Simulation summary

AgPb2Hg2O6 (space group C2/m) by DFT (r2SCAN) → net magnetic moment 0.0 μB per atom
K2PdPb (space group Fm-3m) by DFT (r2SCAN) (remark: the magnetic order is undecided) → net magnetic moment 0.0 μB per atom
Al2Sn4O7 (space group P-3m1) by DFT (r2SCAN) → net magnetic moment 0.0 μB per atom
Mg2NiPdSb2 (space group P-4m2) by r2SCAN+rVV10 → net magnetic moment 0.0 μB per atom
BeSiF6 (space group R-3) by r2SCAN+rVV10 → net magnetic moment 0.0 μB per atom
Nb3V4Pd (space group Im-3m) by DFT-LDA → net magnetic moment 0.0 μB per atom
WSeBr4 (space group Cm) by r2SCAN+rVV10 → net magnetic moment 0.0 μB per atom
Ca3MoO6 (space group P21/c) by hybrid DFT (HSE06) → net magnetic moment 0.0 μB per atom
InBrF2 (space group C2/m) by optB86b-vdW → net magnetic moment 0.0 μB per atom
AsPSe3 (space group P3) by r2SCAN+rVV10 → net magnetic moment 0.0 μB per atom
RbSn2F5 (space group Imm2) by r2SCAN+rVV10 → net magnetic moment 0.0 μB per atom
Rb2NaAlCl6 (space group Fm-3m) by DFT (PBEsol) → net magnetic moment 0.0 μB per atom
LiCuAl2 (space group P4/mmm) by DFT (r2SCAN) → net magnetic moment 0.0 μB per atom
Ca5Zn3Ga3 (space group Amm2) by r2SCAN+rVV10 → net magnetic moment 0.0 μB per atom
Li2CaZn (space group Fm-3m) by DFT (r2SCAN) → net magnetic moment 0.0 μB per atom
CsSc3Bi2Te2 (space group R-3m) by r2SCAN+rVV10 → net magnetic moment 0.0 μB per atom